BaAgPdZn2 (F222) | HSE06 (remark: doubtful: a label or description may not fit the structure that was computed) | energy of mixing from BaAg2Zn2 and BaPd2Zn2 in the I4/mmm structure: 19.75 meV/atom
Ba2Ag3PdZn4 (C222) | PBEsol (remark: doubtful: a label or description may not fit the structure that was computed) | energy of mixing from BaAg2Zn2 and BaPd2Zn2 in the I4/mmm structure: 5.720 meV/atom